DFT results

Formula, Symmetry, Theory, Result
Rb3Mn2AuF12, Pmm2, r²SCAN+U, enthalpy of formation -2.6 eV atom⁻¹
PdF4, I41md, r²SCAN+rVV10, net spin moment 0.0 μ_B/atom